Simulation summary

Compound & Symmetry & System & Theory & Remark & Result & experiment \\
\hline
B2 VRu & - & - & r2SCAN+rVV10 & - & density of states within about 0.2 eV of the Fermi level 1.551 states/eV per atom; mean Fermi velocity 3.205 10⁵ m/s & - \\
MgHgTe2 & Pmn2_1, No. 31 & +0.75% strain applied along the [010] axis & rSCAN & - & calculated smallest direct gap 0.923 eV & - \\
In2Al3P4Sb & Imm2, No. 44 & - & WC & - & formation energy -0.34 eV/atom & - \\
Co3Cu2 & R-3m, No. 166 & - & MACE-MPA-0 (machine-learned potential) & - & shear modulus (Hill average) 72.72 GPa; Young's modulus (Hill average) 190.1 GPa; elastic constant C11 291.1 GPa; elastic constant C12 117.8 GPa; elastic constant C13 85.87 GPa; elastic constant C33 313.4 GPa & - \\
Ni3Cu2Ga & Cmmm, No. 65 & - & LDA & doubtful: it includes the strain energy of another functional's geometry & formation energy -0.15 eV/atom & - \\
iron difluoride (FeF2) & I4/mmm, No. 139 & - & HISS & - & net magnetic moment 0.00 μB/atom & FeF2 (amorphous): saturation moment per atom = 1.3 μB (film, approximate; saturated at high field, below 21 K, magnetization) \\
Y4PdAu2Zn & R-3m, No. 166 & +2% strain applied along the [11-20] axis & r2SCAN & - & lattice constant c 24.52 Å; density 8.421 g/cm³; mean distance to the nearest neighbour 3.020 Å; shortest distance from Pd to its first shell of neighbours 2.992 Å; longest distance from Pd to its first shell of neighbours 3.104 Å; mean transverse strain -0.618 % & - \\
Pt2GaS3 & Cm, No. 8 & - & HSE06 & - & calculated band gap 0.00 eV & - \\
BaPbIrGe2 & I4mm & - & SevenNet-l3i5 (machine-learned potential) & - & bulk modulus 70 GPa & - \\
BaCdBiH & P4/nmm, No. 129 & - & B3PW91 & - & volume 26.8 Å³/atom & - \\
Fe3CoPtNi7 & Pmmm, No. 47 & - & r2SCAN & - & net magnetic moment 1.36 μB/atom & - \\
Cu2HgGeS4 & Ama2, No. 40 & - & PBEsol+D3(BJ) & - & density of states within about 0.4 eV of the Fermi level 0.350 states/eV per atom & - \\
PdCuAuIn & Pmmm & - & r2SCAN & - & lattice constant a 3.869 Å; lattice constant b 3.971 Å; lattice constant c 4.183 Å; density 12.45 g/cm³; mean distance to the nearest neighbour 2.772 Å; shortest distance from Pd to its first shell of neighbours 2.772 Å & - \\
Sr4Al5La & P4/mmm, No. 123 & - & r2SCAN & - & calculated band gap 0.00 eV & - \\
Ta2In2C & R-3m, No. 166 & - & HSE06 & - & density of states within about 0.2 eV of the Fermi level 0.288 states/eV per atom & - \\
AuC6F5 & Cmcm & - & rev-vdW-DF2 & - & calculated band gap 1.77 eV & - \\